Simulation summary

According to PBEsol, MgCdCu2O4 (Cmmm) (remark: doubtful: the cell and its end members may not have kept one structure) has an enthalpy of mixing ΔH_mix from the Cmmm end members MgCd3O4 and MgCu3O4 of 26.39 meV/atom.